Calculated properties

Within rVV10, the (11-20) hexagonal IrRu surface (P-6m2) (t_film = 9.6 Å) (remark: doubtful: it includes the strain energy of another functional's geometry) is found to have a specific surface energy of 3.4 J/m2.

Experimentally, Ti (P63/mmc) has a mean surface energy of 1.7 J/m². the (0001) alpha-titanium surface (P6_3/mmc) (t_film = 11.6 Å) was studied in PBEsol, where its specific surface energy equals 2.2 J/m2.

the (010) monoclinic ZnSiS3 surface (Cc) (t_film = 16.7 Å) was studied in MACE-MPA-0 (machine-learned potential), where its specific surface energy equals 0.4 J/m2.

A (101) slab of tetragonal diplatinum silicide (Pt2Si) (I4/mmm) (t_film = 9.8 Å) was studied in rev-vdW-DF2, where its specific surface energy equals 1.6 J/m2.

the (010) orthorhombic Zr4CN surface (Cmmm) (t_film = 11.5 Å) was studied in PBEsol, where its specific surface energy equals 2.1 J/m2.

Within r2SCAN, the (100) tetragonal ordered AgIn0.5Ga0.5Se2 surface (I-4) (t_film = 6.0 Å) is found to have a specific surface energy of 0.6 J/m2.

Within MACE-MPA-0 (machine-learned potential), the (110) orthorhombic Ni2FeMn surface (Pmmm) (t_film = 4.2 Å) is found to have a specific surface energy of 1.8 J/m2.

Within MACE-MPA-0 (machine-learned potential), a (11-20) slab of rhombohedral lithium osmate (LiOsO3) (R-3c) (t_film = 7.6 Å) is found to have a specific surface energy of 1.3 J/m2.

Experimentally, ZrO2 (tetragonal, P42/nmc) has a mean surface energy of 0.9 J/m² (powder, nanostructure, surface enthalpy, nanocrystalline, area from XRD crystallite size, oxide melt solution calorimetry). the (100) t-zirconia surface (t_film = 9.1 Å) was studied in MACE-MPA-0 (machine-learned potential), where its specific surface energy equals 1.3 J/m2.

the (11-20) trigonal AlIn2As3 surface (P3m1) (t_film = 4.3 Å) was studied in PBE+D3(BJ) (remark: doubtful: it includes the strain energy of another functional's geometry), where its specific surface energy equals 0.6 J/m2.

In the lab, ZrC (Fm-3m) shows a mean surface energy of 0.9 J/m². the (001) rocksalt zirconium carbide surface (Fm-3m) (t_film = 11.8 Å) was studied in PET-OMAD-S (machine-learned potential), where its specific surface energy equals 1.8 J/m2.

the (10-10) trigonal Ga2AlIn3N6 surface (P31m) (t_film = 5.1 Å) was studied in PET-OMat-S+D3(BJ) (machine-learned potential), where its specific surface energy equals 1.6 J/m2.

Within r2SCAN, the (11-20) rhombohedral ordered Mg0.5Cd0.5S surface (R3m) (t_film = 6.1 Å) is found to have a specific surface energy of 0.6 J/m2.

Within MS2, the (11-20) trigonal AlIn2As2Sb surface (P3m1) (t_film = 8.7 Å) (remark: doubtful: it includes the strain energy of another functional's geometry) is found to have a specific surface energy of 0.6 J/m2.

Within PBE, the (100) surface of Sc2InN3 (C2/m) (14.2 Å film) (remark: doubtful: it includes the strain energy of another functional's geometry) is found to have a specific surface energy of 2.1 J/m2.

Within PET-OMat-S (machine-learned potential), the (010) orthorhombic Ta3WO8 surface (Cmmm) (t_film = 3.5 Å) is found to have a specific surface energy of 1.3 J/m2.

The (11-20) surface of SrAgAs (P63/mmc) (4.4 Å film) was studied in LDA, where its specific surface energy equals 1.0 J/m2.

Within PBE+U, the (100) surface of Zn2SeS (Pmn21) (5.8 Å film) (remark: doubtful: it includes the strain energy of another functional's geometry) is found to have a specific surface energy of 0.3 J/m2.

the (111) cubic Ru3Ta surface (Pm-3m) (t_film = 8.9 Å) was studied in r2SCAN, where its specific surface energy equals 2.5 J/m2.

The (0001) surface of Sc2O3 (R-3c) (4.8 Å film) was studied in PBE, where its specific surface energy equals 1.4 J/m2.

In experiments on Al2O3 (phase not stated), the mean surface energy is 0.905 J/m² (polycrystal). Within rSCAN, the (001) θ-alumina surface (C2/m) (t_film = 10.9 Å) (remark: doubtful: it includes the strain energy of another functional's geometry) is found to have a specific surface energy of 1.7 J/m2.

the (11-20) rhombohedral InB3P2Sb2 surface (R3m) (t_film = 9.3 Å) was studied in optB86b-vdW (remark: doubtful: it includes the strain energy of another functional's geometry), where its specific surface energy equals 0.8 J/m2.

The (100) surface of ScVAlAs (Pmn21) (3.7 Å film) was studied in PBEsol, where its specific surface energy equals 1.4 J/m2.

The (11-20) surface of Al2CTe (R3m) (7.2 Å film) was studied in LDA (remark: doubtful: it includes the strain energy of another functional's geometry), where its specific surface energy equals 0.7 J/m2.